PBEsol0 run on Al3Ga2As3Sb2 in R3m (remark: doubtful: it includes the strain energy of another functional's geometry) finished: energy of mixing from Ga5As3Sb2 and Al5As3Sb2 in the R3m structure = 1.460 meV/atom